Calculated properties

Task: estimate the HSE06 result for aluminum-site platinum in wurtzite aluminium nitride (charge +1, spin 1, about C3v symmetry, nucleus: N with 4 Al at 1.87 to 1.90 Å, 4.79 Å from the atom with the most spin, mean of 6 alike).
Answer: ¹⁴N A-tensor eigenvalue of smallest magnitude 0.68 MHz, ¹⁴N HFC principal value A<sub>ii</sub> (second largest in magnitude) 0.69 MHz, largest-magnitude principal value of the ¹⁴N hyperfine tensor 2.19 MHz and core-polarization contribution to the ¹⁴N isotropic hyperfine coupling constant -0.43 MHz

Task: estimate the DD-RSH-CAM result for beryllium-site cadmium in alpha-beryllium monoxide.
Answer: shortest Cd–O separation, defect charge +2 1.98 Å, distance of the Cd atom from the lattice site, charge +2 0.08 Å, shortest Cd–O separation, defect charge +1 1.99 Å, distance of the Cd atom from the lattice site, charge +1 0.07 Å, shortest Cd–O separation, defect charge 0 2.03 Å and distance of the Cd atom from the lattice site, charge 0 0.01 Å

Q: What does LAK with a full core hole on r2SCAN geometries give for an O atom (neighbours In at 2.08 Å (which has 5 O), In at 2.09 Å (5 O), Zn at 2.18 Å (5 O), In at 2.38 Å (5 O); 1.88 Å from the defect) at an O vacancy (charge +2; the missing O was bonded to 2 In and 1 Zn; nearest metals Zn at 2.3 Å, In at 2.3 Å, In at 2.5 Å, Zn at 3.0 Å and Zn at 3.1 Å) in amorphous In-Zn oxide (In:Zn = 5:1) (1 eV broadening, energy scale calibrated to ZnO's measured peak) (remark: such values missed their lab check; a learned potential made the glass)?
A: The O K-edge absorption onset at a cross section of 0.25 Mb is 531.43 eV, the normalized first moment of the O K-edge XAS spectrum over 528–548 eV is 538.31 eV, the O K-edge XAS peak position (1st of 3 peaks) is 533.1 eV, the O K-edge XAS peak position (peak 2 of 3) is 538.0 eV and the hν at O K-edge XAS peak 3 of 3 is 543.6 eV.

Task: estimate the HSE06 result for aluminum-site zinc in Al<sub>4</sub>Sb<sub>3</sub>As (P-43m, cubic) (alloy with an ordered atomic arrangement).
Answer: shortest Zn–As separation, defect charge 0 2.46 Å, distance of the Zn atom from the lattice site, charge 0 0.12 Å, shortest Zn–As separation, defect charge -1 2.51 Å and distance of the Zn atom from the lattice site, charge -1 0.01 Å

Q: What does B3LYP-D4/C-PCM give for the aqueous cleavage of the Ga-O bond of GaCl2(H2O)-OGa(OH)2(H2O) (a cluster model of Ga2O3) by HF with H3O⁺ (3 further explicit waters, etchant at 1 mol/L, its parts already together, a path on which the metal first binds the new group) (remark: this method missed its lab check; rough, as its top isn't a saddle; the metal has fewer neighbors than in many solids, so may react far more easily than its film; the metal may hold too few waters; ωB97M-V's barriers on metals are below measured ones; forms with a further bridge, which can be much lower, were left out)?
A: The Gibbs free energy increase at 25 °C between the two points that define the ωB97M-V barrier is 27.7 kJ mol⁻¹.

Task: estimate the HSE06 result for the germanium–hydrogen complex (Ge<sub>Y</sub>–H<sub>i</sub>) in cubic yttrium(III) oxide (Ia-3, cubic) (charge -1, spin 1/2, on the Y site with 6 O at a mean 2.28 Å, about C1 symmetry, nucleus: H with 1 O at 0.99 Å and 2 Y at 2.65 to 2.75 Å, part of the defect, 2.24 Å from the atom with the most spin) (remark: this charge is never the stable one).
Answer: eigenvalue of A(¹H) closest to zero -20.7 MHz, intermediate-magnitude principal value of the ¹H hyperfine tensor -21.3 MHz and ¹H A-tensor principal component of greatest magnitude 29.5 MHz

Task: estimate the LAK on r2SCAN geometries result for an In atom (bonded to 6 O; 2.89 Å from the defect) at interstitial H (charge +1; as a hydroxyl; nearest metals Ga at 2.4 Å, Zn at 2.4 Å, Zn at 2.6 Å, In at 2.6 Å and In at 2.7 Å) in non-crystalline In–Ga–Zn oxide with [In]:[Ga]:[Zn] = 3:2:1 (remark: such values missed their lab check, which had only other elements; a learned potential made the glass).
Answer: ¹¹⁵In NQCC (C_Q) 149 MHz

Q: What does ωB97M-V//ωB97X-D3(BJ) give for the gas-phase dissociation Nb(SiMe3)F4⁻ → NbF4⁻ + SiMe3 (remark: not checked against measurements)?
A: The D(0 K) is 2.20 eV.

Q: What does r2SCAN+rVV10 give for the band of the symmetric Ir-C stretch of CH bonded to two C and Ir (one mode per cell) at the reacting site before the step C5H5* + H* → CpH (earlier: CpH dissociates at a bond to H) on bare Ir(111) surface (cell area 1.0 nm²) (remark: not checked against measurements)?
A: The per-cell infrared absorption intensity for light polarized normal to the surface is 2.4 km/mol.

Task: estimate the optB88-vdW//rev-vdW-DF2 result for the reaction Al(CH3)2Cl* → Al(CH3)Cl* + CH3* on Al-terminated γ-TiAl(110) precovered with 17.5 Al per nm² (1.37 nm² cell) (remark: the same calculation in rev-vdW-DF2 missed its lab check on clean surfaces' barriers; an adsorbed state may be short-lived; the barrier may be too high, as the path starts above the reactants' lowest state).
Answer: E<sub>TS</sub> − E<sub>IS</sub>, with the adsorbed reactant as initial state 0.60 eV

Q: What does r2SCAN-D4//ωB97X-D3(BJ) give for the gas-phase protolysis Pt(CH3)3Cp + CH3SH → Pt(CH3S)(CH3)2Cp + CH4 (remark: the same calculation in ωB97M-V missed its lab check on activation energies)?
A: The H(TS) − H(separated reactants) at 298 K on the singlet (S = 0) surface is 105.9 kJ mol⁻¹.

Task: estimate the r2SCAN + defect scattering theory result for P on Si's site near Si on Ni's site in dinickel silicide (Ni<sub>2</sub>Si) (Pnma, orthorhombic) (replacing one 4c Ni atom whose nearest neighbor is Si at 2.32 Å) (remark: not checked against measurements).
Answer: Δρ<sub>0</sub>,avg/c in the dilute limit 28.1 μΩ cm per at.%, a-axis residual resistivity per atomic percent in the dilute limit 27.6 μΩ cm per at.%, b-axis residual resistivity per atomic percent in the dilute limit 23.0 μΩ cm per at.% and out-of-plane (c-axis) residual resistivity per at.%, dilute limit 33.8 μΩ cm per at.%

Task: estimate the B2GP-PLYP-D3(BJ)//ωB97X-D3(BJ) result for gaseous Sc(SMe)3 (name: tris(methanethiolato)scandium) (remark: not checked against measurements).
Answer: vertical IP 8.81 eV, adiabatic IE with rearrangement upon ionization 8.02 eV, vertical electron affinity 0.69 eV, adiabatic electron affinity (EA_a) 1.04 eV and vertical photodetachment energy of the anion 1.17 eV

Q: What does LAK + defect scattering theory give for N at a vacancy of Cu near Cu on Al's site in Cu2Al3 (P-3m1) (replacing one 1a Al atom) (remark: not checked against measurements; may depend on the cell's size)?
A: The Δρ<sub>0</sub>,avg/c in the dilute limit is 36.4 μΩ cm per at.%.

Task: estimate the r2SCAN on HSE06 geometries result for the carbon–copper complex (C<sub>O</sub>–Cu<sub>i</sub>) in m-hafnium dioxide (charge 0, spin 1/2, on the O site with 4 Hf at a mean 2.20 Å, about C1 symmetry, nucleus: O with 4 Hf at 2.11 to 2.27 Å, 2.73 Å from the atom with the most spin).
Answer: nuclear quadrupole coupling constant of ¹⁷O 0.74 MHz and net spin within the atom's Voronoi cell 0.018 electrons

Q: What does ωB97M-V/SMD//B3LYP-D4 give for the second intermediate in the aqueous cleavage of the Si-Ge bond of Si(OH)-Ge at a corner of a ten-atom cage cut from silicon and capped with H, as on a (111) face, with Si elsewhere (a cluster model of SiGe) by HF2⁻ (3 further explicit waters, etchant at 1 mol/L, associative path; at this point: with the bond broken and a new group on the center)?
A: The Si-Ge Wiberg bond order (bond to the leaving group) is 0.18, the net atomic charge of the silicon centre from intrinsic atomic orbitals is 1.06 e, the charge of the departing Ge atom in the intrinsic atomic orbital basis is -0.34 e and the Si-F Wiberg bond order (new bond) is 0.53.

Task: estimate the r²SCAN result for a Ga atom (bonded to 5 O; to 4 O without the defect; 3.62 Å from the defect) at an O vacancy (charge +2; the missing O was bonded to 2 Ga and 1 Zn; nearest metals Ga at 1.9 Å, Ga at 2.0 Å, Zn at 2.0 Å, Zn at 3.2 Å and Ga at 3.3 Å) in a-Ga-Zn-O (cation ratio Ga:Zn = 2:1) (remark: such values missed their lab check; a learned potential made the glass; includes a lasting rearrangement of the glass).
Answer: C_Q (e²qQ/h) of ⁷¹Ga 12.8 MHz and EFG tensor asymmetry 0.81

Task: estimate the r2SCAN+rVV10 result for the band of the rock of CH3 bonded to three Ru (the lower in wavenumber of 2 such; one mode per cell) at the reacting site after the step GaMe3 → GaMe2* + Me* on bare Ru(0001) surface (cell area 1.0 nm²) (remark: not checked against measurements; the product may have lower forms).
Answer: per-cell infrared absorption intensity for light polarized normal to the surface 0.0 km/mol

Task: estimate the PBE0-D3(BJ) on a saddle from the learned potential OrbMol-v2 result for the bimolecular gas-phase exchange MoBr<sub>4</sub> + BCl<sub>3</sub> → MoBr<sub>3</sub>Cl + BBrCl<sub>2</sub> (remark: not checked against measurements; DFT didn't confirm this saddle).
Answer: transition-state electronic energy relative to the separated reactants, triplet path, step 1 of 2 2.3 kJ mol⁻¹

Task: estimate the PBEsol on rescaled r2SCAN geometries result for iodine trapped by the silicon vacancy in trinickel silicide (Ni<sub>3</sub>Si) (Pm-3m, cubic) (I uptake from HI with H<sub>2</sub> evolution, at a site bordered by 12 Ni, counting the cost of creating the vacancy by moving one Si to its elemental phase) (remark: not checked against measurements).
Answer: dissolution energy neglecting zero-point vibrations 4.24 eV and energy of dissolution (r2SCAN ZPVE included) 4.26 eV

Q: What does HSE06 give for hydrogen at an interstitial site near the junction of orthorhombic-phase Hf<sub>0.5</sub>Zr<sub>0.5</sub>O<sub>2</sub>(100) and amorphous Al<sub>2</sub>O<sub>3</sub> (interface 1, 6.5 Å deep in orthorhombic Hf<sub>0.5</sub>Zr<sub>0.5</sub>O<sub>2</sub>, binds 1 O when in charge state +1 and 1 Hf + 1 Zr when in charge state -1) (remark: one site in one model; a metastable level; the H stays a proton, with its electrons on the stack's own atoms; its depth differs with its charge; this method missed its lab check; includes rebonding)?
A: The Franck–Condon level for the -1 → 0 charge change, measured up from the VBM of orthorhombic Hf<sub>0.5</sub>Zr<sub>0.5</sub>O<sub>2</sub> is 0.52 eV, the Franck-Condon relaxation energy in charge state 0 after the vertical transition from -1 is 2.17 eV and the total mass-weighted displacement, 0/-1 is 8.8 amu^½ Å.

Q: What does rev-vdW-DF2 give for SiHI<sub>2</sub> adsorbed on the N(CH<sub>3</sub>)<sub>2</sub>-precovered Si-terminated Mo<sub>3</sub>Si(110) surface (3.7 N(CH<sub>3</sub>)<sub>2</sub>/nm²) (surface cell area 1.35 nm²) (remark: the layer rearranges into a higher form than its reference, and a lower one may exist; the search may have missed a lower arrangement of the layer)?
A: The shortest interfacial I–Si bond, adsorbate I to surface Si is 3.08 Å, the shortest interfacial Si–Mo bond, adsorbate Si to surface Mo is 2.51 Å, the shortest bond between an Si atom of the adsorbate and an Si atom of the surface is 2.65 Å, the shortest interfacial H–Mo bond, adsorbate H to surface Mo is 1.85 Å, the longest intra-adsorbate I-Si bond length is 2.68 Å and the length of the Si–H bond in the adsorbed state is 1.67 Å.

Task: estimate the HSE06 result for an intact Si–O bond close to the SiO<sub>2</sub>/polar-face 4H-SiC interface in model 3 (0.2 Å into the amorphous SiO2 from interface 1, the Si face, (0001), of 4H-SiC against SiO2, total charge 0, reaction: Si-O + H2O → Si-OH + H-O) (remark: one path at one site in one model; an end point may not be fully relaxed; not checked against measurements).
Answer: reaction energy, ΔE -0.23 eV

Task: estimate the HSE06 ΔSCF on r2SCAN geometries result for an O atom (neighbours Ga at 1.82 Å (which has 4 O), Zn at 1.93 Å (4 O), Zn at 1.95 Å (4 O); 3.23 Å from the defect) at an O vacancy holding one H (charge -1; as H on metal; the missing O was bonded to 1 Ga and 2 Zn; nearest metals Zn at 1.4 Å, Ga at 1.6 Å, Zn at 2.3 Å, Zn at 3.2 Å and Zn at 3.3 Å) in a-Ga-Zn-O (cation ratio Ga:Zn = 1:2) (remark: not checked against measurements; a learned potential made the glass; metals trap two of the electrons, and in HSE06 such forms are almost never as stable as charge +1; without the cell's charged background, about 0.2 eV higher per unit of positive charge).
Answer: O 1s core-level binding energy shift relative to the O average in the defect-free film -0.19 eV